According to HSE06, wurtzite-type GaN with neodymium substituted on 8.33% of the cation sites (stress-free, one quasi-random Ga44Nd4N48 cell, single domain) (remark: not checked against measurements) has a piezoelectric constant e33 of 0.96 C/m², a piezoelectric constant e31 of -0.46 C/m², a piezoelectric constant e15 of -0.31 C/m² and a piezoelectric constant e31,f of a clamped film of -0.76 C/m².
According to LDA, polar orthorhombic (Pca21) Hf0.5Zr0.5O2 with Mg on 6.25% of the cation sites and compensating vacancies on 3.12% of the O sites (stress-free, one quasi-random Hf15Zr15Mg2O62 cell, single domain, axis 1 the long one and 3 along the polarization as counted from fluorite) (remark: not checked against measurements) has a piezoelectric constant e33 of -0.85 C/m², a piezoelectric constant e31 of -0.13 C/m², a piezoelectric constant e32 of -1.03 C/m², a piezoelectric constant e15 of 0.11 C/m² and a piezoelectric constant e24 of 0.83 C/m².
According to r2SCAN+rVV10, polar orthorhombic HfO₂ (space group 29) with a cation-site Ce fraction of 6.25% ((001) film at -2% biaxial strain, one quasi-random Hf30Ce2O64 cell, single domain, axis 1 the long one and 3 along the polarization as counted from fluorite) (remark: not checked against measurements) has a piezoelectric constant e33 of -0.91 C/m², a piezoelectric constant e31 of -0.88 C/m², a piezoelectric constant e32 of -1.47 C/m², a piezoelectric constant e15 of 0.00 C/m² and a piezoelectric constant e24 of 0.78 C/m².
At the r²SCAN level, beryllium- and germanium-codoped wurtzite AlN, with 16.7% and 16.7% of cation sites occupied, respectively (stress-free, one quasi-random Al32Be8Ge8N48 cell, single domain) (remark: not checked against measurements) shows a piezoelectric constant e33 of 1.10 C/m², a piezoelectric constant e31 of -0.40 C/m², a piezoelectric constant e15 of -0.20 C/m² and a piezoelectric constant e31,f of a clamped film of -0.67 C/m².
According to LDA, ZrO₂ (polar orthorhombic Pca2₁) doped with Sc on 6.25% of the cation sublattice and charge-balanced by vacancies on 1.56% of O sites ((111) film at -1% biaxial strain, one quasi-random Zr30Sc2O63 cell, single domain, axis 1 the long one and 3 along the polarization as counted from fluorite) (remark: not checked against measurements) has a piezoelectric constant e33 of -1.74 C/m², a piezoelectric constant e31 of -0.69 C/m², a piezoelectric constant e32 of -1.64 C/m², a piezoelectric constant e15 of -0.09 C/m² and a piezoelectric constant e24 of 0.78 C/m².
According to PBEsol, wurtzite-type Zn₀.₆₇Mg₀.₃₃O with beryllium substituted on 16.7% of the cation sites (stress-free, one quasi-random Zn24Mg16Be8O48 cell, single domain) (remark: not checked against measurements) has a piezoelectric constant e33 of 1.38 C/m², a piezoelectric constant e31 of -0.62 C/m², a piezoelectric constant e15 of -0.43 C/m² and a piezoelectric constant e31,f of a clamped film of -1.33 C/m².
At the r2SCAN+rVV10 level, polar orthorhombic (Pca21) Hf0.5Zr0.5O2 with Gd on 12.5% of the cation sites and Ta on 12.5% of the cation sites (stress-free, one quasi-random Hf12Zr12Gd4Ta4O64 cell, single domain, axis 1 the long one and 3 along the polarization as counted from fluorite) (remark: not checked against measurements) shows a piezoelectric constant e33 of -1.87 C/m², a piezoelectric constant e31 of -2.05 C/m², a piezoelectric constant e32 of -1.82 C/m², a piezoelectric constant e15 of -0.29 C/m² and a piezoelectric constant e24 of 0.75 C/m².
At the PBEsol level, w-AlN:(Ca,O) with Ca substituting 4.17% of cations and O substituting 4.17% of anions (stress-free, one quasi-random Al46Ca2N46O2 cell, single domain) (remark: not checked against measurements) shows a piezoelectric constant e33 of 1.68 C/m², a piezoelectric constant e31 of -0.65 C/m², a piezoelectric constant e15 of -0.36 C/m² and a piezoelectric constant e31,f of a clamped film of -1.23 C/m².
At the LDA level, wurtzite-type Al₀.₇₅Sc₀.₂₅N with gallium substituted on 8.33% of the cation sites ((0001) film at +3% biaxial strain, one quasi-random Al32Sc12Ga4N48 cell, single domain) (remark: not checked against measurements) shows a piezoelectric constant e33 of 3.43 C/m², a piezoelectric constant e31 of -0.70 C/m², a piezoelectric constant e15 of -0.12 C/m² and a piezoelectric constant e31,f of a clamped film of -3.44 C/m².
According to r2SCAN+rVV10, wurtzite AlN with Ca on 8.33% of the cation sites and Ti on 8.33% of the cation sites ((0001) film at -1% biaxial strain, one quasi-random Al40Ca4Ti4N48 cell, single domain) (remark: not checked against measurements) has a piezoelectric constant e33 of 1.45 C/m², a piezoelectric constant e31 of -0.60 C/m², a piezoelectric constant e15 of -0.40 C/m² and a piezoelectric constant e31,f of a clamped film of -1.14 C/m².
According to PBEsol, ZrO₂:(Sc,V) in the polar Pca2₁ phase, on 9.38% and 9.38% of cation sites respectively (stress-free, one quasi-random Zr26Sc3V3O64 cell, single domain, axis 1 the long one and 3 along the polarization as counted from fluorite) (remark: not checked against measurements; functionals disagree widely) has a piezoelectric constant e33 of -1.02 C/m².
According to r²SCAN, wurtzite-type AlN with lutetium substituted on 8.33% of the cation sites ((0001) film at -3% biaxial strain, one quasi-random Al44Lu4N48 cell, single domain) (remark: not checked against measurements) has a piezoelectric constant e33 of 1.04 C/m², a piezoelectric constant e31 of -0.74 C/m², a piezoelectric constant e15 of -0.52 C/m² and a piezoelectric constant e31,f of a clamped film of -1.05 C/m².
According to HSE06, wurtzite-type GaN with antimony substituted on 4.17% of the cation sites (stress-free, one quasi-random Ga46Sb2N48 cell, single domain) (remark: not checked against measurements; functionals disagree widely) has a piezoelectric constant e33 of 0.34 C/m².
According to HSE06, polar orthorhombic (Pca21) HfO2 with Zr on 25% of the cation sites, with the dopants filling adjacent cation planes in turn, normal to the polar phase's a axis (stress-free, Hf24Zr8O64 cell, single domain, axis 1 the long one and 3 along the polarization as counted from fluorite) (remark: not checked against measurements) has a piezoelectric constant e33 of -1.32 C/m², a piezoelectric constant e31 of -1.88 C/m², a piezoelectric constant e32 of -1.50 C/m², a piezoelectric constant e15 of -0.31 C/m² and a piezoelectric constant e24 of 0.57 C/m².
According to r²SCAN, HfO₂ (polar orthorhombic Pca2₁) doped with Gd on 6.25% of the cation sublattice and charge-balanced by vacancies on 1.56% of O sites ((111) film at -3% biaxial strain, one quasi-random Hf30Gd2O63 cell, single domain, axis 1 the long one and 3 along the polarization as counted from fluorite) (remark: not checked against measurements) has a piezoelectric constant e33 of -1.78 C/m², a piezoelectric constant e31 of -1.00 C/m², a piezoelectric constant e32 of -1.59 C/m², a piezoelectric constant e15 of -0.16 C/m² and a piezoelectric constant e24 of 0.78 C/m².
According to HSE06, orthorhombic Pca2_1 HfO₂:Ce with Ce on 12.5% of cation sites and the dopants put into adjacent cation planes in turn, the planes normal to the polar phase's c axis (stress-free, Hf28Ce4O64 cell, single domain, axis 1 the long one and 3 along the polarization as counted from fluorite) (remark: not checked against measurements) has a piezoelectric constant e33 of -1.36 C/m², a piezoelectric constant e31 of -1.80 C/m², a piezoelectric constant e32 of -1.51 C/m², a piezoelectric constant e15 of -0.25 C/m² and a piezoelectric constant e24 of 0.51 C/m².
According to HSE06, wurtzite GaN with substitutional Zn on 12.5% of cations, charge-compensated by N vacancies on 4.17% of the N sublattice (stress-free, one quasi-random Ga42Zn6N46 cell, single domain) (remark: not checked against measurements) has a piezoelectric constant e33 of 0.77 C/m², a piezoelectric constant e31 of -0.42 C/m², a piezoelectric constant e15 of -0.29 C/m² and a piezoelectric constant e31,f of a clamped film of -0.62 C/m².
At the r2SCAN+rVV10 level, Hf₀.₅Zr₀.₅O₂ (polar orthorhombic Pca2₁) doped with Zn on 6.25% of the cation sublattice and charge-balanced by vacancies on 3.12% of O sites (stress-free, one quasi-random Hf15Zr15Zn2O62 cell, single domain, axis 1 the long one and 3 along the polarization as counted from fluorite) (remark: not checked against measurements) shows a piezoelectric constant e33 of -0.93 C/m², a piezoelectric constant e31 of -0.89 C/m², a piezoelectric constant e32 of -1.28 C/m², a piezoelectric constant e15 of 0.00 C/m² and a piezoelectric constant e24 of 0.73 C/m².
At the HSE06 level, zinc- and tungsten-codoped wurtzite GaN, with 25% and 8.33% of cation sites occupied, respectively (stress-free, one quasi-random Ga32Zn12W4N48 cell, single domain) (remark: not checked against measurements) shows a piezoelectric constant e33 of 0.62 C/m², a piezoelectric constant e31 of -0.23 C/m², a piezoelectric constant e15 of -0.18 C/m² and a piezoelectric constant e31,f of a clamped film of -0.41 C/m².
At the r²SCAN level, wurtzite-type ZnO with calcium substituted on 33.3% of the cation sites (stress-free, one quasi-random Zn32Ca16O48 cell, single domain) (remark: not checked against measurements) shows a piezoelectric constant e33 of 1.84 C/m², a piezoelectric constant e31 of -0.65 C/m², a piezoelectric constant e15 of -0.40 C/m² and a piezoelectric constant e31,f of a clamped film of -2.14 C/m².
At the HSE06 level, polar orthorhombic (space group No. 29) Hf₀.₅Zr₀.₅O₂ co-substituted with La (3.12% of cation sites) and Ga (3.12% of cation sites) plus compensating O-site vacancies (1.56% of O sites) (stress-free, one quasi-random Hf15Zr15LaGaO63 cell, single domain, axis 1 the long one and 3 along the polarization as counted from fluorite) (remark: not checked against measurements) shows a piezoelectric constant e33 of -1.38 C/m², a piezoelectric constant e31 of -1.71 C/m², a piezoelectric constant e32 of -1.65 C/m², a piezoelectric constant e15 of -0.25 C/m² and a piezoelectric constant e24 of 0.48 C/m².
According to LDA, wurtzite GaN with Sc on 25% of the cation sites ((0001) film at +3% biaxial strain, one quasi-random Ga36Sc12N48 cell, single domain) (remark: not checked against measurements) has a piezoelectric constant e33 of 2.51 C/m², a piezoelectric constant e31 of -0.38 C/m², a piezoelectric constant e15 of -0.14 C/m² and a piezoelectric constant e31,f of a clamped film of -1.73 C/m².
At the r²SCAN level, polar orthorhombic (Pca21) HfO2 ((001) film at 0% biaxial strain, single domain, axis 1 the long one and 3 along the polarization as counted from fluorite) (remark: not checked against measurements) shows a piezoelectric constant e33 of -1.28 C/m², a piezoelectric constant e31 of -1.81 C/m², a piezoelectric constant e32 of -1.45 C/m², a piezoelectric constant e15 of -0.29 C/m² and a piezoelectric constant e24 of 0.63 C/m².
According to LDA, indium- and gadolinium-codoped wurtzite AlN, with 4.17% and 4.17% of cation sites occupied, respectively (stress-free, one quasi-random Al44In2Gd2N48 cell, single domain) (remark: not checked against measurements) has a piezoelectric constant e33 of 1.65 C/m², a piezoelectric constant e31 of -0.67 C/m², a piezoelectric constant e15 of -0.39 C/m² and a piezoelectric constant e31,f of a clamped film of -1.23 C/m².
At the r2SCAN+rVV10 level, hafnium-doped wurtzite AlN (6.25% of the cation sites) with 2.08% compensating cation vacancies ((0001) film at +1% biaxial strain, one quasi-random Al44Hf3N48 cell, single domain) (remark: not checked against measurements) shows a piezoelectric constant e33 of 1.95 C/m², a piezoelectric constant e31 of -0.52 C/m², a piezoelectric constant e15 of -0.25 C/m² and a piezoelectric constant e31,f of a clamped film of -1.24 C/m².
At the r²SCAN level, zinc- and zirconium-codoped wurtzite GaN, with 16.7% and 16.7% of cation sites occupied, respectively ((0001) film at -2% biaxial strain, one quasi-random Ga32Zn8Zr8N48 cell, single domain) (remark: not checked against measurements) shows a piezoelectric constant e33 of 1.09 C/m², a piezoelectric constant e31 of -0.65 C/m², a piezoelectric constant e15 of -0.39 C/m² and a piezoelectric constant e31,f of a clamped film of -1.07 C/m².
According to HSE06, w-AlN:Y with Y at 8.33% of cation sites, located in every other (0001) cation plane (stress-free, Al44Y4N48 cell, single domain) (remark: not checked against measurements) has a piezoelectric constant e33 of 1.63 C/m², a piezoelectric constant e31 of -0.63 C/m², a piezoelectric constant e15 of -0.36 C/m² and a piezoelectric constant e31,f of a clamped film of -1.18 C/m².
According to r2SCAN+rVV10, polar orthorhombic Hf₀.₅Zr₀.₅O₂ (space group 29) with a cation-site Ce fraction of 6.25% ((001) film at +1% biaxial strain, one quasi-random Hf15Zr15Ce2O64 cell, single domain, axis 1 the long one and 3 along the polarization as counted from fluorite) (remark: not checked against measurements) has a piezoelectric constant e33 of -1.91 C/m², a piezoelectric constant e31 of -2.15 C/m², a piezoelectric constant e32 of -1.78 C/m², a piezoelectric constant e15 of -0.34 C/m² and a piezoelectric constant e24 of 0.60 C/m².
At the r²SCAN level, Pca2_1 HfO₂:Y with 6.25% Y on the cation sublattice and 1.56% compensating plus 1.56% uncompensated V_O on the O sublattice (stress-free, one quasi-random Hf30Y2O62 cell, single domain, axis 1 the long one and 3 along the polarization as counted from fluorite) (remark: not checked against measurements) shows a piezoelectric constant e33 of -1.27 C/m², a piezoelectric constant e31 of -1.46 C/m², a piezoelectric constant e32 of -1.30 C/m², a piezoelectric constant e15 of -0.22 C/m² and a piezoelectric constant e24 of 0.63 C/m².
According to r²SCAN, wurtzite Al0.75Sc0.25N with Y on 16.7% of the cation sites (stress-free, one quasi-random Al28Sc12Y8N48 cell, single domain) (remark: not checked against measurements) has a piezoelectric constant e33 of 2.45 C/m², a piezoelectric constant e31 of -0.74 C/m², a piezoelectric constant e15 of -0.29 C/m² and a piezoelectric constant e31,f of a clamped film of -2.31 C/m².
According to r²SCAN, orthorhombic (oIII, Pca2_1) ZrO₂ with 3.12% of its oxygen sites left vacant without charge compensation ((111) film at -2% biaxial strain, Zr32O62 cell, single domain, axis 1 the long one and 3 along the polarization as counted from fluorite) (remark: not checked against measurements) has a piezoelectric constant e33 of -2.36 C/m², a piezoelectric constant e31 of -1.30 C/m², a piezoelectric constant e32 of -1.97 C/m², a piezoelectric constant e15 of -0.15 C/m² and a piezoelectric constant e24 of 0.76 C/m².
At the PBEsol level, polar orthorhombic (Pca21) HfO2 with Sc on 6.25% of the cation sites and compensating vacancies on 1.56% of the O sites ((111) film at -3% biaxial strain, one quasi-random Hf30Sc2O63 cell, single domain, axis 1 the long one and 3 along the polarization as counted from fluorite) (remark: not checked against measurements) shows a piezoelectric constant e33 of -1.75 C/m², a piezoelectric constant e31 of -0.79 C/m², a piezoelectric constant e32 of -1.48 C/m², a piezoelectric constant e15 of -0.06 C/m² and a piezoelectric constant e24 of 0.75 C/m².